| Formula | Space group | System | Method | Result |
|---|---|---|---|---|
| rhombohedral Sr2PdZnAl6 | R-3, rhombohedral | Pb_Al center, 1-in-24 replacement | DFT (PBEsol) | DOS near EF (about ±0.4 eV) 0.322 states/eV per atom |
| rhombohedral Ti3Mo3Ru7 | R3m, rhombohedral | Hf_Mo center (next to 4 Mo and 12 Ru), 1-in-12 replacement | r2SCAN+SOC | DOS near EF (about ±0.4 eV) 1.112 states/eV per atom |
| Mg9Zr3Zn2Cu22 | P31m | middle pair | HSE06 hybrid DFT | DOS near EF (about ±0.4 eV) 0.327 states/eV per atom |
| hexagonal MoPt3Ni3 | P63/m, hexagonal | Co_Ni center, 1-in-12 replacement | r2SCAN meta-GGA | DOS near EF (about ±0.4 eV) 0.914 states/eV per atom; spin polarisation near the Fermi level -3.24 %; total spin moment ms of the cell 1.728 μ_B; highest spin moment of any atom 1.862 μ_B |
| CaLaNi4In2 | Pmm2 | - | MS-B86bl | DOS near EF (about ±0.4 eV) 0.731 states/eV per atom |
| cubic Ta3In | Pm-3n, cubic | Mg_In center, 1-in-8 replacement | HSE06 hybrid DFT | DOS near EF (about ±0.4 eV) 0.998 states/eV per atom |
| trigonal TiV3C2Ge2 | P3m1, trigonal | As_Ge center (6-fold site), 1-in-8 replacement | r2SCAN+SOC | DOS near EF (about ±0.4 eV) 0.540 states/eV per atom |
| tetragonal ScAlGe | P4/nmm, tetragonal | neutral Sc_i center, 24-atom host supercell | r2SCAN+SOC | DOS near EF (about ±0.4 eV) 0.498 states/eV per atom |